## CrSn3P4 (C2/m, monoclinic)
r2SCAN+rVV10 results
E_form: -0.03 eV/atom